First-principles data

| formula | symmetry | case | theory | result | experiment |
|---|---|---|---|---|---|
| orthorhombic CsTl4I5 | #71 | - | r2SCAN meta-GGA | a-axis length 5.063 angstrom; lattice constant b 7.228 angstrom; lattice parameter c 25.53 angstrom; calculated density 5.634 g/cc; average nearest-neighbor distance ⟨dNN⟩ 3.517 angstrom; shortest interatomic distance 3.487 angstrom | - |
| tetragonal GdPd2O4 | #88 | - | DFT (PBEsol) | a-axis length 5.748 angstrom; lattice parameter c 10.04 angstrom | - |
| Au2GeBi2 | P-1 | - | DFT (PBEsol) | a-axis length 4.232 angstrom; lattice constant b 6.310 angstrom; lattice parameter c 9.249 angstrom; calculated density 12.80 g/cc; average nearest-neighbor distance ⟨dNN⟩ 2.746 angstrom; shortest interatomic distance 2.584 angstrom | - |
| trigonal ordered NbSnS3.5Se0.5 | #156 | - | r2SCAN+D3(BJ) | a-axis length 3.537 angstrom; lattice parameter c 23.83 angstrom | - |
| monoclinic Pb5Sn2S5Se2 | #8 | - | r2SCAN meta-GGA | a-axis length 7.329 angstrom; lattice constant b 4.234 angstrom; lattice parameter c 24.32 angstrom | - |
| tetragonal YCo4Sn6 | #121 | - | r2SCAN meta-GGA | a-axis length 6.667 angstrom; lattice parameter c 9.315 angstrom; calculated density 8.317 g/cc; average nearest-neighbor distance ⟨dNN⟩ 2.565 angstrom; average distance between Co and its 8 nearest neighbours 2.616 angstrom | - |
| A15 V3Pd | - | Co at the vanadium position, 1 out of 24 | r2SCAN meta-GGA | a-axis length 4.767 angstrom; average distance from the impurity site to the 14 nearest atoms 2.752 angstrom; atomic volume change ΔΩ/Ω0 -0.853 % | - |
| FeSi-type RuSi | - | Mn at the Si position, 1 out of 16 | r2SCAN meta-GGA | a-axis length 4.712 angstrom; average distance from the impurity site to the 13 nearest atoms 2.707 angstrom; atomic volume change ΔΩ/Ω0 0.237 % | - |
| trigonal Zr3Cr8Al | #156 | - | r2SCAN meta-GGA | a-axis length 4.987 angstrom; lattice parameter c 8.020 angstrom | - |
| C15 PuAl2 | - | - | DFT (PBEsol) | a-axis length 7.660 angstrom | a = 7.84 Å (MgCu2 type) |
| cubic MgRuIrGe | #216 | Ca at the Mg position, 1 out of 8 | r2SCAN meta-GGA | a-axis length 6.093 angstrom; average distance from the impurity site to the 8 nearest atoms 2.723 angstrom; atomic volume change ΔΩ/Ω0 1.806 % | - |
| tetragonal ScFeGe | #129 | - | DFT (PBEsol) | a-axis length 3.744 angstrom; lattice parameter c 6.617 angstrom | - |
| purple plague (AuAl2) | #225 | As at the Al position, 1 out of 16 | r2SCAN meta-GGA | a-axis length 6.027 angstrom; average distance from the impurity site to the 4 nearest atoms 2.674 angstrom; atomic volume change ΔΩ/Ω0 0.807 % | - |
| orthorhombic Mo3Pd13 | #38 | - | r2SCAN meta-GGA | a-axis length 7.643 angstrom; lattice constant b 7.918 angstrom; lattice parameter c 7.887 angstrom | - |
| tetragonal LaFeCoB2 | #119 | - | r2SCAN meta-GGA | a-axis length 3.654 angstrom; lattice parameter c 10.04 angstrom | - |
| ScTiNi4Al2 | P4/mmm | - | r2SCAN meta-GGA | a-axis length 4.184 angstrom; lattice parameter c 5.954 angstrom | - |
| MgCo2P2 | Fmmm | - | DFT (PBEsol) | a-axis length 5.274 angstrom; lattice constant b 5.278 angstrom; lattice parameter c 8.959 angstrom; calculated density 5.436 g/cc; average nearest-neighbor distance ⟨dNN⟩ 2.322 angstrom; average distance between P and its 5 nearest neighbours 2.189 angstrom | - |
| tetragonal PdNi2Sn | #123 | - | r2SCAN meta-GGA | a-axis length 3.849 angstrom; lattice parameter c 3.714 angstrom | - |
| Ruddlesden-Popper Sr2TiO4 | #139 | Gd at the Ti position, 1 out of 5 | DFT (PBEsol) | a-axis length 3.969 angstrom; lattice parameter c 12.46 angstrom; average distance from the impurity site to the 6 nearest atoms 2.140 angstrom; atomic volume change ΔΩ/Ω0 4.859 % | - |
| hexagonal Au2SnBi | #187 | - | r2SCAN meta-GGA | a-axis length 4.490 angstrom; lattice parameter c 5.613 angstrom; calculated density 12.23 g/cc; average nearest-neighbor distance ⟨dNN⟩ 2.847 angstrom; shortest interatomic distance 2.747 angstrom | - |
| Y6Ge2SnSe3 | P-1 | - | r2SCAN meta-GGA | a-axis length 4.157 angstrom; lattice constant b 8.413 angstrom; lattice parameter c 9.369 angstrom | - |
| D019 Ti3Al | - | Re at the Al position, 1 out of 6 | r2SCAN meta-GGA | a-axis length 5.739 angstrom; lattice parameter c 4.634 angstrom; average distance from the impurity site to the 12 nearest atoms 2.824 angstrom; atomic volume change ΔΩ/Ω0 -0.242 % | - |
| tetragonal Li2TlGaSe4 | #82 | - | HSE06 hybrid DFT | a-axis length 5.943 angstrom; lattice parameter c 11.46 angstrom | - |
| 1T-NbS2 | P-3m1 | Se substituting for S, 5.56% Se | r2SCAN+D3(BJ) | a-axis length 3.378 angstrom; lattice parameter c 5.899 angstrom; average distance from the impurity site to the 3 nearest atoms 2.640 angstrom; atomic volume change ΔΩ/Ω0 0.975 % | - |
| Sr3CoZnO6 | R-3c | In substituting for Zn, 1 in 4 | r2SCAN meta-GGA | a-axis length 9.522 angstrom; lattice parameter c 10.88 angstrom; average distance from the impurity site to the 6 nearest atoms 2.187 angstrom; atomic volume change ΔΩ/Ω0 1.087 % | - |
| triclinic LiCdInTe2Se | #1 | - | HSE06 hybrid DFT | a-axis length 14.73 angstrom; lattice constant b 4.490 angstrom; lattice parameter c 6.323 angstrom; calculated density 4.999 g/cc; average nearest-neighbor distance ⟨dNN⟩ 2.649 angstrom; average distance between Se and its 4 nearest neighbours 2.569 angstrom | - |
| tetragonal CuHf2Bi3 | #115 | Zn at the Cu position, 1 out of 4 | r2SCAN meta-GGA | a-axis length 4.030 angstrom; lattice parameter c 8.738 angstrom; average distance from the impurity site to the 8 nearest atoms 2.964 angstrom; atomic volume change ΔΩ/Ω0 0.463 % | - |
| tetragonal Ba3Sc2O7 | #139 | - | r2SCAN meta-GGA | a-axis length 4.172 angstrom; lattice parameter c 21.67 angstrom | - |
| orthorhombic MgRuSi4 | #69 | - | r2SCAN meta-GGA | a-axis length 8.442 angstrom; lattice constant b 8.442 angstrom; lattice parameter c 10.46 angstrom | - |
| triclinic Sc2GeTe4 | #2 | - | r2SCAN meta-GGA | a-axis length 4.165 angstrom; lattice constant b 7.251 angstrom; lattice parameter c 8.039 angstrom; calculated density 5.312 g/cc; average nearest-neighbor distance ⟨dNN⟩ 2.917 angstrom; shortest interatomic distance 2.878 angstrom | - |
| trigonal Rh2Pd | #164 | - | r2SCAN meta-GGA | a-axis length 2.713 angstrom; lattice parameter c 6.638 angstrom; calculated density 12.25 g/cc; average nearest-neighbor distance ⟨dNN⟩ 2.666 angstrom; shortest interatomic distance 2.642 angstrom | - |
| In2Sb4Se4Te5 | - | nanosheet | r2SCAN meta-GGA | a-axis length 4.141 angstrom; lattice constant b 22.01 angstrom; vertical height h between the lowest and highest atoms 7.217 angstrom | - |